{"compound": "Os", "space_group": "P6_3/mmc, no. 194", "system": "Cr(Os) center", "method": "RPBE on r2SCAN geometries", "magnetic moment of Cr [μB]": 0}
{"compound": "NiSi", "space_group": "Pnma", "system": "Cr migration by the interstitial mechanism, axes b < a < c", "method": "PBEsol on r2SCAN geometries", "magnetic moment of Cr (in the lowest state) [μB]": 0.38}